Within HSEsol+SOC, the (100) face of Nb-Au compound NbAu (No. 67) (7.2 Å film) is found to have a density of states within about 0.2 eV of the Fermi level of 0.518 states/eV per atom.

Within vdW-DF3-opt1, the (110) surface of V8Au (I4/mmm) (18.8 Å film) is found to have a density of states within about 0.2 eV of the Fermi level of 1.256 states/eV per atom.